DFT results

the third intermediate of the wet etch of GeO by aqueous HCl, for cleavage of the Ge-O bond of the cluster Ge(OH)-OGeOH (3 further explicit waters, etchant at 1 mol/L, its parts already together, associative path; at this point: adduct) was studied in B3LYP-D4/C-PCM, where its Ge-O distance (bond to the leaving group) equals 2.044 Å.
the first intermediate in the aqueous cleavage of the Ge-O bond of Ge(OH)2F-OSiH3 (a cluster model of SiGe's oxide) by OH⁻ (3 further explicit waters, etchant at 1 mol/L, associative path; at this point: adduct) was studied in B3LYP-D4/C-PCM, where its Ge-O distance (bond to the leaving group) equals 1.799 Å.
the second transition state in the aqueous cleavage of the Ge-O bond of Ge(OH)3-OSiH3 (a cluster model of SiGe's oxide) by acid hydrolysis with H3O⁺ (4 further explicit waters, etchant at 1 mol/L, associative path; at this point: H transfer) was studied in B3LYP-D4/C-PCM, where its Ge-O distance (bond to the leaving group) equals 1.929 Å and its magnitude of the imaginary frequency equals 540 cm-1.
transition state 1 of the Ge(OH)3-OGe(OH)3 + OH⁻ reaction in water (Ge–O scission, cluster model of GeO2) (2 further explicit waters, etchant at 1 mol/L, associative path; at this point: Ge-O forms and H transfer) was studied in B3LYP-D4/C-PCM, where its Ge-O distance (bond to the leaving group) equals 1.807 Å, its magnitude of the imaginary frequency equals 610 cm-1, its Ge-O distance (forming bond) equals 2.094 Å and its angle between the forming bond and the bond to the leaving group equals 86 degrees.
Within B3LYP-D4/C-PCM, the second transition state in the aqueous cleavage of the Ge-O bond of Ge(OH)3-OSiH3 (a cluster model of SiGe's oxide) by F⁻ (no further explicit waters, etchant at 1 mol/L, associative path; at this point: Ge-O breaks) is found to have a Ge-O distance (bond to the leaving group) of 2.772 Å and a magnitude of the imaginary frequency of 78 cm-1.
the first transition state in the aqueous cleavage of the Ge-O bond of Ge(GeH3)3-OH (a cluster model of germanium) by acid hydrolysis with H3O⁺ (3 further explicit waters, etchant at 1 mol/L, associative path; at this point: Ge-O forms and H transfer) was studied in B3LYP-D4/C-PCM, where its Ge-O distance (bond to the leaving group) equals 1.952 Å, its magnitude of the imaginary frequency equals 310 cm-1, its Ge-O distance (forming bond) equals 2.796 Å and its angle between the forming bond and the bond to the leaving group equals 179 degrees.